Simulation summary

Q: What does RPBE on rescaled r²SCAN geometries give for a freestanding [111]-oriented nanowire, 0.44 nm in diameter, of IrAl (Pm-3m, #221) (modeled as a periodic Al3Ir3 cell of 6 atoms) (remark: not checked against measurements)?
A: The E − E_bulk per atom at 0 K is 1.728 eV atom⁻¹ and the excess energy normalized by the nominal surface area at 0 K is 2.24 J/m2.

Q: What does PBEsol on rescaled r²SCAN geometries give for a freestanding [001]-oriented nanowire, 1.07 nm in diameter, of nickel monosilicide (Pnma, #62) (modeled as a periodic Ni21Si21 cell of 42 atoms) (remark: not checked against measurements; partly reconstructed from the ideal cut)?
A: The E − E_bulk per atom at 0 K is 0.602 eV atom⁻¹ and the excess energy normalized by the nominal surface area at 0 K is 2.18 J/m2.

Task: estimate the PBEsol on rescaled r²SCAN geometries result for a freestanding [110]-oriented nanowire, 0.49 nm in diameter, of ruthenium aluminide (Pm-3m, #221) (modeled as a periodic Al3Ru3 cell of 6 atoms) (remark: not checked against measurements; partly reconstructed from the ideal cut).
Answer: E − E_bulk per atom at 0 K 2.056 eV atom⁻¹ and excess energy normalized by the nominal surface area at 0 K 3.06 J/m2

Task: estimate the PBEsol on rescaled r²SCAN geometries result for a freestanding [111]-oriented nanowire, 0.98 nm in diameter, of tantalum (Im-3m, #229) (12 atoms per unit cell) (remark: not checked against measurements).
Answer: E − E_bulk per atom at 0 K 1.274 eV atom⁻¹ and excess energy normalized by the nominal surface area at 0 K 2.81 J/m2